Task: estimate the HSE06 ΔSCF on r2SCAN+rVV10 geometries result for a C atom (bonded to H and 2 N; one of 2 alike) of intact adsorbed 1,2,4-triazole on amorphous Al2O3 with 7.2 OH per nm² (coverage 0.90 per nm²) (remark: not checked against measurements; one small patch, and a learned potential made the glass; the surface is metastable, as it has a lower form; less sure, as electrons probably drifted into a level that the hole pulls down).
Answer: core-level C 1s binding-energy shift (relative to C bonded to H and 2 N in gaseous triazole, 1.32 and 1.36 Å from its heavy neighbours) 0.05 eV

Task: estimate the PBEsol ΔSCF on r2SCAN+rVV10 geometries result for a C atom (in CO; bonded to O, and to O and Si of the surface) of reacted CO (inserted into a surface Si-O bond) on dried a-SiO₂ with strained, exposed Si atoms and 1.4 free OH groups per nm² (coverage 0.69 × 10¹⁴ cm⁻²) (remark: not checked against measurements; one small patch, and a learned potential made the glass; the surface is metastable, as it has a lower form; other products may be lower; less sure, as electrons probably drifted into a level that the hole pulls down).
Answer: ΔE_B(C 1s) relative to O-bonded C in CO gas -2.05 eV

Q: What does r2SCAN ΔSCF on r2SCAN+rVV10 geometries give for a C atom (bonded to H and 2 O) of intact adsorbed HCOOH on hydroxylated monoclinic HfO₂ (-111) facet with 2.3 terminal OH and 2.3 μ-OH groups per nm² (coverage 0.76 × 10¹⁴ cm⁻²) (remark: not checked against measurements; at best metastable, as a reacted form is lower; less sure, as electrons probably drifted into a level that the hole pulls down)?
A: The C 1s CLS (ref. C bonded to H and 2 O in HCOOH gas) is -1.29 eV and the final-state (screening) part of the C 1s shift (relative to C bonded to H and 2 O in gaseous HCOOH) is -2.08 eV.

Q: What does r2SCAN ΔSCF on r2SCAN+rVV10 geometries give for a C atom (bonded to H and 2 C, and to 2 Ru of the surface; one of 2 alike) of intact adsorbed Pt(MeCp)Me3 on clean Ru(0001) (coverage 0.99 × 10¹⁴ cm⁻²) (remark: not checked against measurements; partly dissociated, with a bond stretched by over 18%; at best metastable, as a reacted form is lower)?
A: The core-level C 1s binding-energy shift (relative to C bonded to H, 2 C and Pt in gaseous Pt(MeCp)Me3, 1.43, 1.43 and 2.33 Å from its heavy neighbours, after adding the adsorbate-free surface's work function) is -0.41 eV, the initial-state part of the C 1s shift (relative to C bonded to H, 2 C and Pt in gaseous Pt(MeCp)Me3, 1.43, 1.43 and 2.33 Å from its heavy neighbours, after adding the adsorbate-free surface's work function) is 2.15 eV and the final-state (screening) part of the C 1s shift (relative to C bonded to H, 2 C and Pt in gaseous Pt(MeCp)Me3, 1.43, 1.43 and 2.33 Å from its heavy neighbours, after adding the adsorbate-free surface's work function) is -2.56 eV.

Q: What does RPBE ΔSCF on r2SCAN+rVV10 geometries give for a C atom (in CH3; bonded to 3 H, and to Ir of the surface) of the adsorbed product of the step NMe2* → NMe* + CH3* (earlier: NMe2 is adsorbed alone) on bare Ir(111) (coverage 0.98 per nm²) (remark: not checked against measurements; the product may have lower forms)?
A: The core-level C 1s binding-energy shift (relative to C bonded to 3 H and N in gaseous HNMe2, after adding the adsorbate-free surface's work function) is -3.17 eV.

Task: estimate the PBEsol ΔSCF on r2SCAN+rVV10 geometries result for a C atom (in C5MoO5; bonded to O and Mo; one of 2 alike) of the adsorbed product of the step Mo(CO)6 → Mo(CO)5* + CO* on bare Mo(110) (coverage 0.89 per nm²) (remark: not checked against measurements; the product may have lower forms).
Answer: chemical shift ΔE_b of the C 1s photoelectron line after adding the work function of the surface without adsorbates, taking C attached to O and Mo in gas-phase Mo hexacarbonyl as zero -2.86 eV

Q: What does HSE06 ΔSCF give for a C atom (bonded to 3 Si at 1.78 to 1.79 Å; 2.1 Å from the defect's centre; 6.0 Å into the 4H-SiC from the interface at the C face (000-1) of 4H-SiC) at a Si vacancy (charge -3; spin moment 1 μB; 3.9 Å into the 4H-SiC from the interface at the C face (000-1) of 4H-SiC) in a stack of 4H-SiC/SiO₂ heterostructure formed on the polar faces (model no. 4) (remark: atoms' shifts narrowly missed their lab check; one small model of the interface; the mean of any spin-split line)?
A: The C 1s XPS chemical shift from the mean binding energy in the defect-free 4H-SiC interior is -2.99 eV.

Task: estimate the r2SCAN ΔSCF on r2SCAN+rVV10 geometries result for a C atom (bonded to 3 C and Ru; C-C 1.45 to 1.51 Å, C-Ru 2.29 Å) of intact adsorbed Ru(EtCp)2 on clean Rh(111) (coverage 1.01 × 10¹⁴ cm⁻²) (remark: not checked against measurements; partly dissociated, with a bond stretched by over 18%).
Answer: core-level C 1s binding-energy shift (relative to C bonded to 3 C and Ru in gaseous Ru(EtCp)2, after adding the adsorbate-free surface's work function) -0.89 eV, initial-state part of the C 1s shift (relative to C bonded to 3 C and Ru in gaseous Ru(EtCp)2, after adding the adsorbate-free surface's work function) 1.56 eV and final-state (screening) part of the C 1s shift (relative to C bonded to 3 C and Ru in gaseous Ru(EtCp)2, after adding the adsorbate-free surface's work function) -2.45 eV

Task: estimate the PBEsol ΔSCF on r2SCAN+rVV10 geometries result for a C atom (in CH3Al; bonded to 3 H and Al) of reacted AlHMe2 (split into CH4Al (on Si) and CH3 (on Si)) on bare Si(100) slab with p(2×2) dimer buckling (coverage 0.85 × 10¹⁴ cm⁻²) (remark: not checked against measurements; other products may be lower).
Answer: core-level C 1s binding-energy shift (relative to C bonded to 3 H and Al in gaseous AlHMe2) -0.97 eV

Q: What does r2SCAN ΔSCF on r2SCAN+rVV10 geometries give for a C atom (bonded to 3 H and N; C-N 1.46 Å) of intact adsorbed Zr(NMe2)4 on amorphous Si₃N₄ surface with 4.3 NH₂ and 4.3 NH groups per nm² (coverage 0.86 × 10¹⁴ cm⁻²) (remark: not checked against measurements; one small patch, and a learned potential made the glass; the surface is metastable, as it has a lower form; partly dissociated, with a bond stretched by over 18%; a bond of the surface opens)?
A: The binding-energy shift of the C 1s photoelectron peak relative to the C site bonded to 3 H and N in the gas-phase TDMAZ precursor is -1.86 eV, the initial-state contribution to the C 1s core-level shift relative to C bonded to 3 H and N in gas-phase Zr(NMe2)4 is -0.70 eV and the final-state (screening) part of the C 1s shift (relative to C bonded to 3 H and N in gaseous Zr(NMe2)4) is -1.16 eV.